DFT results

monoclinic ZrO₂ (P2₁/c, monoclinic), Y_Zr-Cl_O associate, charge +1, spin 1/2, on the O site with 3 Zr at a mean 2.09 Å, about C1 symmetry, nucleus: Zr with 6 O at 2.02 to 2.30 Å and 1 Cl at 2.47 Å, 2.3 Å from the atom with the most spin / PBEsol on HSE06 geometries (remark: this charge is never the stable one; the isotropic part is numerically unsure by about 3 MHz; the isotropic part lacks core polarization) / isotropic hyperfine parameter a for zirconium-91: 5.51 MHz